Simulation summary

Within r2SCAN meta-GGA, the 193Ir Mössbauer spectrum of monoclinic Y₂Ir₂Al₃ (space group C2/m, no. 12) is found to have a quadrupolar splitting for Ir of 2.99 mm/s, an Ir-site Vzz of 17.2 ×10²¹ V/m² and a (Vxx − Vyy)/Vzz at the Ir site of 0.91.